Computed values

LAK on r²SCAN geometries predicts that an O atom (bonded to 3 In and 1 Zn; 2.73 Å from the defect) at an O vacancy holding one H (charge +1; as H on metal; the missing O was bonded to 3 In; nearest metals In at 2.0 Å, In at 2.1 Å, In at 2.3 Å, Zn at 3.1 Å and In at 3.1 Å) in glassy InGaZnO4 (remark: such values missed their lab check; a learned potential made the glass) has a ¹⁷O quadrupolar coupling constant C_Q of -1.97 MHz.
r²SCAN gives an O atom (bonded to 2 In, 1 Ga and 1 Zn at 1.90 to 2.40 Å) in amorphous In-Ga-Zn-O (In:Ga:Zn = 2:1:1) (defect-free, quenched sample 7) (remark: such values missed their lab check; a learned potential made the glass) a ¹⁷O quadrupolar coupling constant C_Q of 2.90 MHz and an EFG tensor asymmetry of 0.64.
r²SCAN gives an O atom (bonded to 2 In, 1 Ga and 1 Zn; 2.93 Å from the defect) at an O vacancy (charge 0; the missing O was bonded to 1 In, 1 Ga and 2 Zn; nearest metals In at 1.4 Å, Zn at 1.8 Å, Zn at 2.6 Å, Ga at 3.0 Å and Ga at 3.6 Å) in amorphous In-Ga-Zn oxide (In:Ga:Zn = 3:1:2) (remark: such values missed their lab check; a learned potential made the glass) a ¹⁷O quadrupolar coupling constant C_Q of 3.28 MHz and an EFG tensor asymmetry of 0.37.
LAK on r²SCAN geometries gives an O atom (neighbours Ga at 1.80 Å (which has 4 O), Zn at 1.96 Å (4 O), In at 2.16 Å (5 O); 2.72 Å from the defect) at interstitial H (charge -1; as H on metal; nearest metals Zn at 1.6 Å, Zn at 1.9 Å, Zn at 2.6 Å, Zn at 2.8 Å and Zn at 2.9 Å) in amorphous In-Ga-Zn oxide (In:Ga:Zn = 1:1:4) (remark: such values missed their lab check; a learned potential made the glass; usually not the lowest form at this charge; includes a lasting rearrangement of the glass) a ¹⁷O quadrupolar coupling constant C_Q of 4.40 MHz and an EFG tensor asymmetry of 0.44.